Computed values

Formula & Case & Theory & Remark & Average electrostatic potential at the atoms of layer 2 relative to those of layer 1 (layers numbered from the bottom) [mV] & Average electrostatic potential at the atoms of layer 3 relative to those of layer 2 (layers numbered from the bottom) [mV] & Average electrostatic potential at the atoms of layer 4 relative to those of layer 3 (layers numbered from the bottom) [mV] \\
\hline
WS$_{2}$ (4 layers, stacked AbA BcB CaC AbA) & sites lettered from the bottom, anions in capitals & DFT (LDA) & not checked against measurements & -66.6 & -79.0 & -91.1 \\